* reaction O2* → 2 O* on Al-terminated RuAl(100): harmonic transition-state theory on RPBE//rev-vdW-DF2 (remark: it probably has a faster way to split; the saddle is mainly another motion than the bond's breaking) log10 of the forward rate constant in s⁻¹ (200 °C) 11.5, log10 of the forward rate constant in s⁻¹ (300 °C) 11.7, log10 of the forward rate constant in s⁻¹ (400 °C) 11.8, log10 of the backward rate constant in s⁻¹ (300 °C, per site at unit coverages) -18.7, log10 of the reaction probability per collision from the gas (300 °C) 0.0
* amorphous HfO2 surface with an OH density of 6.7 nm⁻², reaction [C2F3O2]* + HfCp(NMe2)3 → NMe2* + [C2F3O2]Hf(C5H5)(NMe2)2* (HfCp(NMe2)3 = (cyclopentadienyl)tris(dimethylamido)hafnium) at a full inhibitor layer of CF3COOH (bound by CF3COOH + OH* → C2O2F3* + H2O; 4.2 per nm²), at a gas pressure of 10 Pa, in a 1.19 nm² simulation cell: transition-state theory on HSE06-D3(BJ)//r²SCAN+rVV10 (remark: not checked against measurements; an unconfirmed saddle; one patch of a glass that a learned potential made; the product can fall back, so it assumes a further step that takes 1 s; with estimated vibrations) log10 of the net rate per site in s⁻¹, ignoring competing reactions (150 °C) -18.1, log10 of the net rate per site in s⁻¹, ignoring competing reactions (250 °C) -18.0, log10 of the net rate per site in s⁻¹, ignoring competing reactions (350 °C) -18.0
* bixbyite indium sesquioxide, vacancy-assisted diffusion of substitutional Zr on In sites, path: the lowest for long-range travel, charge -2: GGA-PBEsol (remark: a rival form or path lies close; not checked against measurements) lowest principal value of the saddle's elastic dipole less the ground state's orientation average (positive if it expands the crystal) -13.6 eV, middle principal value of the saddle's elastic dipole less the ground state's orientation average (positive if it expands the crystal) -0.8 eV, highest principal value of the saddle's elastic dipole less the ground state's orientation average (positive if it expands the crystal) 2.7 eV
* Ga2O3 in the amorphous phase, O atom (bonded to 3 Ga; 3.43 Å from the defect) at interstitial H (charge +1; as a hydroxyl; nearest metals Ga at 2.4 Å, Ga at 2.5 Å, Ga at 3.0 Å, Ga at 3.3 Å and Ga at 3.4 Å): HSE06 on r²SCAN geometries (remark: such values missed their lab check; a learned potential made the glass) quadrupole coupling C_Q of ¹⁷O 6.31 MHz
* glassy HfF4, reaction Hf* + F* + H2(g) → HfH* + HF(g) at a top Hf atom (originally bonded to 6 F), 1.39 nm² supercell: r²SCAN+rVV10 (remark: not checked against measurements; one site of one small amorphous model) reaction energy of the ligand's uptake 2.37 eV
* gaseous PHCl2⁺, doublet, cation of: dichlorophosphine: ωB97X-D3(BJ) Hirshfeld charge on the P atom 0.50 e, Hirshfeld charge on the H atom 0.11 e, Hirshfeld charge on each Cl atom 0.20 e, Hirshfeld spin population on the P atom 0.60, Hirshfeld spin population on the H atom 0.07, Hirshfeld spin population on each Cl atom 0.17
* amorphous SiO2 surface with an OH density of 4.1 nm⁻², reaction O-H* + MoO2Br2 → O-MoO2Br* + HBr at a full inhibitor layer of bis(dimethylamino)dimethylsilane (bound by SiMe2(NMe2)2 + H* → SiC4H12N* + C2H7N; 2.1 per nm²), surface cell area 1.45 nm²: optB88-vdW//r²SCAN+rVV10 (remark: not checked against measurements; one patch of a glass that a learned potential made; the slab has a lower form) reaction energy (from the separated reactants to the adsorbed products) -0.19 eV, reaction energy (from the separated reactants to the separated products) -0.10 eV
* gaseous IrH(PF3)3⁻, doublet, anion of: hydridotris(trifluorophosphine)iridium: ωB97X-D3(BJ) Hirshfeld charge on the Ir atom -0.31 e, Hirshfeld charge on the H atom -0.06 e, Hirshfeld charge on each trifluorophosphine ligand -0.21 e, Hirshfeld spin population on the Ir atom 0.50, Hirshfeld spin population on the H atom 0.08, Hirshfeld spin population on each trifluorophosphine ligand 0.14
* bare Ru(0001), inhibitor layer of benzenethiol (bound by PhSH → C6H5* + S* + ½ H2), 1.57 nm² cell: optB88-vdW//r²SCAN+rVV10 (remark: r2SCAN+rVV10 missed its lab check on layers' densities and losses; the first product reacted further; this form may be reached only by further steps) saturation coverage (until sites run out or further molecules gain over 2.0 eV less than the first) 1.9 molecules per nm²
* ferroelectric LiNbO3 (R3c), interstitial Zn: DD-RSH-CAM (remark: a lower state may be missing; the guest may have taken a host atom's site; this method missed its lab check on levels) zero phonon line (hole capture at charge +1) 5.25 eV, relaxation energy (hole capture at charge +1) 1.02 eV, mean phonon energy (hole capture at charge +1) 87 meV, lower bound on the Huang Rhys factor (hole capture at charge +1) 11.7, classical barrier to nonradiative capture (hole capture at charge +1) 4.36 eV, emission peak if radiative (hole capture at charge +1) 4.22 eV
* pristine Mo(110), reaction C4H10O3P* + H2O → BuPO3H2 + OH* at a full inhibitor layer of butylphosphonic acid (bound by BuPO3H2 → PC4H10O3* + ½ H2; 5.9 per nm²), at a gas pressure of 10 Pa, in a 1.54 nm² simulation cell: transition-state theory on optB88-vdW//r²SCAN+rVV10 (remark: r2SCAN+rVV10 missed its lab check on layers' densities and losses; a higher saddle may lie on the way; includes a rearrangement of the surface; other bonds change too; the loss may only thin the layer) log10 of the net rate per site in s⁻¹, ignoring competing reactions (150 °C) -7.7, log10 of the net rate per site in s⁻¹, ignoring competing reactions (250 °C) -6.2, log10 of the net rate per site in s⁻¹, ignoring competing reactions (350 °C) -5.1, log10 of the net rate per site in s⁻¹, ignoring competing reactions (450 °C) -4.3
* a-In-Zn-O (cation ratio In:Zn = 2:1), H atom (of a hydroxyl; nearest O at 0.978 and 2.14 Å; its O has In at 2.18 Å (which has 5 O), In at 2.30 Å (6 O), In at 2.63 Å (6 O)) at interstitial H (charge +1; as a hydroxyl; nearest metals Zn at 2.7 Å, In at 2.7 Å, In at 2.9 Å, Zn at 3.0 Å and In at 3.2 Å): r²SCAN (remark: such values missed their lab check, which had only other elements; a learned potential made the glass) quadrupole coupling C_Q of ²H 0.260 MHz, field-gradient asymmetry η 0.02